- Ir4Zn3Si in I4/mmm, #139: MS1 DOS within ~0.2 eV of EF 0.241 states/eV per atom
- InRhCo2C in P4/mmm, on the lattice of MgRhCo2C: PBEsol+DMFT largest screened d-shell local moment in the paramagnetic phase 0.269 μ_B, max. d-shell μ_inst 1.442 μ_B, effective mass enhancement 1.605
- Sr2MnReO6 in Fm-3m: AM05+SOC (remark: doubtful) net magnetic moment μ 0.26 μ_B/atom [lab value: Sr2MnReO6 (double perovskite, P21/c): saturation moment per atom 0.28 μB (4.2 K, at 5 T)]
- ZrTiMn2Co2 in Pc, #7: DFT-LDA (remark: doubtful: the cells may be in different spin or electronic states, so their differences needn't come from the stated change) DOS within ~0.4 eV of EF 1.355 states/eV per atom, spin polarization near the Fermi level 0.80 %, maximum local spin moment 0.232 μ_B
- Fe3CoPd2Ni6 in P4mm, +1.5% biaxial strain in the (110) plane: DFT (r2SCAN) DOS within ~0.4 eV of EF 0.621 states/eV per atom, spin polarization near the Fermi level -48.19 %, maximum local spin moment 3.321 μ_B, E_strained − E_unstrained 6.221 meV per atom, mean in-plane stress σ∥ (positive = tensile) 5.552 GPa
- Co3Pt2PdNi2 in Pmmm, #47, ε_[001] = -1.2%, uniaxial: DFT (r2SCAN) maximum distance from Pt to its first-shell neighbors 2.680 Å, average strain perpendicular to the loading direction 0.426 %
- YZnGa in P63/mmc, #194: DFT (PBEsol) DOS within ~0.2 eV of EF 0.464 states/eV per atom
- RhPd in I41/amd, #141: RPA@r2SCAN ΔEf 0.07 eV atom⁻¹
- ScAg5As in P4/mmm, #123: DFT (PBEsol) volume per atom 18.6 Å³ per atom
- Ag8Cu in P-3m1: HSEsol DOS within ~0.2 eV of EF 0.229 states/eV per atom
- Ag2ZnSiSe2Te2 in C2, #5, ε_[100] = +1%, uniaxial: DFT (r2SCAN) CBM effective mass 0.11 m₀
- ZrTi3Co2Ni2Ge4 in Pm, #6, under an applied pressure of 4.5 GPa: DFT (PBEsol) theoretical energy gap 0.00 eV
- Ta2IrNi8 in C2/m, #12: DFT (r2SCAN) DOS within ~0.4 eV of EF 0.973 states/eV per atom
- Ag13In3 in Amm2, #38: DFT (PBEsol) volume per atom 17.5 Å³ per atom
- HgMoO4 in P2/c, #13: DFT (PBEsol) optical absorption threshold at 10 per micron 2.399 eV, optical constant n at 589 nm 3.300, imaginary refractive index (589 nm) 0.183, optical constant n at 193 nm 1.750, imaginary refractive index (193 nm) 1.075
- Cs2CrClBr5 in I4mm, #107, FM ordering: WC (remark: doubtful: it includes the strain energy of another functional's geometry) ΔEf -1.34 eV atom⁻¹